| crystal | space group | case | functional | remark | result | measured |
|---|---|---|---|---|---|---|
| SiAs2S5 | C2 | - | r2SCAN+rVV10 | - | net spin moment 0.0 μB/atom | - |
| RuReCl₇ | C2 | - | r2SCAN+rVV10 | - | formation enthalpy -0.9 eV/atom | - |
| AlOF | Pmmn | - | r2SCAN+rVV10 | - | modulus of elasticity in shear 67 GPa; Young's modulus of elasticity 158 GPa | - |
| CaAu2F12 | P-4m2 | - | r2SCAN+rVV10 | - | volumetric mass density 4.70 g cm⁻³; E_compound − E_competing phases 34 meV atom⁻¹; E_coh 3.03 eV/atom | - |
| AuInCl₄ | P2₁/c | - | r2SCAN | - | formation enthalpy -1.0 eV/atom | - |
| Dy₂GeTe | P6₃/mmc | without spin polarization | PBE | - | volume 28 Å3/atom | - |
| ThWO2N2 | I41 | - | r2SCAN+rVV10 | - | formation enthalpy -2.2 eV/atom | - |
| zinc phosphorus triselenide | P1̄ | - | r2SCAN+rVV10 | - | volumetric mass density 4.59 g cm⁻³; E_compound − E_competing phases 12 meV atom⁻¹; E_coh 3.04 eV/atom | - |
| Na₂TcI₆ | R3̄ | double counting: following, kelvin: 600 | PBEsol+DMFT at 600 K, paramagnetic | - | maximum persistent local moment μ_loc (one Cartesian component, paramagnetic DMFT) 2.9 μ_B; largest single-axis instantaneous local moment from dynamical mean-field theory 3.15 μ_B | - |
| orthorhombic lanthanum dititanate | Cmc2₁ | - | r2SCAN | - | volumetric mass density 5.78 g cm⁻³; E_compound − E_competing phases 6 meV atom⁻¹; E_coh 7.01 eV/atom | La2Ti2O7 (monoclinic layered perovskite, P21): density = 5.78 g/cm³ (theoretical density from unit cell) |
| BaFe₃Hf₄O₁₂ | Im3̄ | - | r2SCAN+U | - | net spin moment 0.0 μB/atom | - |
| SrNiIn2 | Cmcm | - | r2SCAN | - | volume 23 Å3/atom | - |
| AgZn2(PO4)2 | Pmna | - | r2SCAN | - | volumetric mass density 4.09 g cm⁻³; E_coh 4.52 eV/atom | - |
| P₄S₆Br₂ | P1 | - | r2SCAN+rVV10 | - | volumetric mass density 2.34 g cm⁻³; E_compound − E_competing phases 100 meV atom⁻¹; E_coh 3.13 eV/atom | - |
| V₃O | C2/m | - | r2SCAN+rVV10 | - | volumetric mass density 6.40 g cm⁻³; E_compound − E_competing phases 26 meV atom⁻¹; E_coh 5.58 eV/atom; density of states at the Fermi energy 0.66 per eV per atom | - |
| Co₂Ga₂Se₂S₃ | P3̄m1 | - | r2SCAN | - | largest atomic magnetic moment 2.43 μ_B; μ0M 0.00 T; energy change from FM to the most stable non-FM ordering -127 meV per magnetic atom | - |
| TmNiBeSi | Cmc2₁ | - | PBE | 4f moments left out | net spin moment 0.0 μB/atom | - |
| Cs₆OCl₄ | R3̄c | - | r2SCAN+rVV10 | - | formation enthalpy -2.0 eV/atom | - |
| BaNi₂F₆ | Fm3̄m | - | r2SCAN+U | - | volumetric mass density 4.77 g cm⁻³ | - |
| GdWB3 | P21/m | - | PBE | - | formation enthalpy -0.5 eV/atom | - |
| vanadium monoxide | Cmcm | - | r2SCAN | - | net spin moment 0.0 μB/atom | - |
| CuGaO2 | Pna21 | - | r2SCANh | - | formation enthalpy -1.4 eV/atom | - |
| lead chloride | P6̄2m | - | r2SCAN+rVV10 | - | volumetric mass density 6.15 g cm⁻³; E_compound − E_competing phases 19 meV atom⁻¹; E_coh 3.35 eV/atom | PbCl2 (Pnma): cohesive energy = 797.8 kJ/mol (298 K); PbCl2 (cotunnite, Pnma): density = 5.98 g/cm³ |
| Mn₂PtBe₃ | P6₃/mmc | - | r2SCAN | - | volumetric mass density 8.06 g cm⁻³; E_coh 4.39 eV/atom; density of states at the Fermi energy 0.065 per eV per atom | - |
| AgBr2 | C2/m | - | HSEsol | - | calculated electronic band gap 0.3 eV | - |
| FeNi₂Al₃ | P3̄m1 | - | r2SCAN | - | net spin moment 0.0 μB/atom | - |
| defect chalcopyrite zinc gallium selenide | I4̄ | - | r2SCANh | - | formation enthalpy -0.8 eV/atom | - |
| Mn₄NBr₅ | I4̄ | - | r2SCAN+U+rVV10 | - | volume 27 Å3/atom | - |
| FeCo₂NiB₄ | Pmm2 | - | r2SCAN | - | net spin moment 0.1 μB/atom | - |
| TiCo₂Ni | P4/mmm | - | r2SCAN | - | net spin moment 0.5 μB/atom | - |
| Pr₂MoC₂ | P4₂/mnm | - | r2SCAN | - | volumetric mass density 7.42 g cm⁻³; E_compound − E_competing phases -4 meV atom⁻¹; density of states at the Fermi energy 0.47 per eV per atom | - |
| Ba2CaCu2HgO6 | P4/mmm | - | r2SCAN | - | volumetric mass density 6.41 g cm⁻³; E_compound − E_competing phases -1 meV atom⁻¹; E_coh 4.51 eV/atom | - |